{"formula": "monoclinic HfO2", "case": "S_O–V_O pair, charge -1, spin 1/2, on the O site with 3 Hf at a mean 2.08 Å and the O site with 3 Hf at a mean 2.08 Å, about C1 symmetry, nucleus: Hf with 5 O at 2.12 to 2.37 Å and 1 S at 2.37 Å, with the most spin", "xc": "r2SCAN on HSE06 geometries", "remark": "hardly checked against measurements for such a metal; this charge is never the stable one; the orbital term is left out, and may be large; the isotropic part lacks core polarization", "¹⁷⁷Hf Fermi contact hyperfine interaction [MHz]": 19.8, "¹⁷⁷Hf anisotropic hyperfine parameter b (A∥ = a + 2b) [MHz]": -5.83}